- PtNi4Al5 (P4/mmm): PET-OMat-S (machine-learned potential) lowest optical phonon frequency at Γ (imaginary shown as negative) 62.15 cm⁻¹